DFT results

Task: estimate the PBEsol (partly with r²SCAN force constants) + T-matrix and Boltzmann transport result for the Pb_{C} defect in 3C-silicon carbide (neutral charge state) (remark: the same calculation in r2SCAN missed its lab check).
Answer: defect concentration nd that lowers κL by 10% at 300 K 2.1e+18 cm⁻³ and defect concentration nd that lowers κL by 50% at 300 K 3.2e+19 cm⁻³